## HfZr3C3N (space group R3m)
r²SCAN results
imaginary part of the interband dielectric function at 3 eV: 10
imaginary part of the interband dielectric function at 5 eV: 9.6

## PtAg2Ga8 (space group C2/m)
r²SCAN results
imaginary part of the interband dielectric function at 3 eV: 14
imaginary part of the interband dielectric function at 5 eV: 4.4

## Ni3Ga2S2 (space group R-3m)
r²SCAN results
imaginary part of the interband dielectric function at 0.5 eV: 61
imaginary part of the interband dielectric function at 0.75 eV: 28
imaginary part of the interband dielectric function at 1 eV: 20
imaginary part of the interband dielectric function at 1.25 eV: 16
imaginary part of the interband dielectric function at 1.5 eV: 13
imaginary part of the interband dielectric function at 2 eV: 14

## Y5SbSe4 (space group Immm)
r²SCAN+rVV10 results
imaginary part of the interband dielectric function at 0.5 eV: 26
imaginary part of the interband dielectric function at 0.75 eV: 7.3
imaginary part of the interband dielectric function at 1 eV: 3.6
imaginary part of the interband dielectric function at 1.25 eV: 2.4
imaginary part of the interband dielectric function at 1.5 eV: 2.0
imaginary part of the interband dielectric function at 2 eV: 1.9

## Sc3AgAu2 (space group P-3m1)
r²SCAN results
imaginary part of the interband dielectric function at 0.5 eV: 76
imaginary part of the interband dielectric function at 0.75 eV: 25
imaginary part of the interband dielectric function at 1 eV: 11
imaginary part of the interband dielectric function at 1.25 eV: 6.9
imaginary part of the interband dielectric function at 1.5 eV: 7.0
imaginary part of the interband dielectric function at 2 eV: 5.5

## SrAu3Bi3 (space group P63/m)
r²SCAN+rVV10 results
imaginary part of the interband dielectric function at 0.5 eV: 71
imaginary part of the interband dielectric function at 0.75 eV: 55
imaginary part of the interband dielectric function at 1 eV: 41
imaginary part of the interband dielectric function at 1.25 eV: 29
imaginary part of the interband dielectric function at 1.5 eV: 25
imaginary part of the interband dielectric function at 2 eV: 28

## Ag2SbS3 (space group Immm)
r²SCAN results
imaginary part of the interband dielectric function at 3 eV: 16
imaginary part of the interband dielectric function at 5 eV: 7.0

## Pd5GaSb (space group P4/mmm)
r²SCAN results
imaginary part of the interband dielectric function at 3 eV: 10
imaginary part of the interband dielectric function at 5 eV: 5.7

## Sc2Al3Ge (space group R-3m)
r²SCAN results
imaginary part of the interband dielectric function at 0.5 eV: 45
imaginary part of the interband dielectric function at 0.75 eV: 36
imaginary part of the interband dielectric function at 1 eV: 36
imaginary part of the interband dielectric function at 1.25 eV: 35
imaginary part of the interband dielectric function at 1.5 eV: 38
imaginary part of the interband dielectric function at 2 eV: 35

## Zr5GeSb2 (space group I4/mcm)
r²SCAN results
imaginary part of the interband dielectric function at 3 eV: 12
imaginary part of the interband dielectric function at 5 eV: 11

## HfTaSb (space group I4/mmm)
r²SCAN results
imaginary part of the interband dielectric function at 0.5 eV: 49
imaginary part of the interband dielectric function at 0.75 eV: 27
imaginary part of the interband dielectric function at 1 eV: 28
imaginary part of the interband dielectric function at 1.25 eV: 28
imaginary part of the interband dielectric function at 1.5 eV: 24
imaginary part of the interband dielectric function at 2 eV: 19

## Y3Ni3Ga (space group Cmcm)
r²SCAN results
imaginary part of the interband dielectric function at 3 eV: 11
imaginary part of the interband dielectric function at 5 eV: 5.4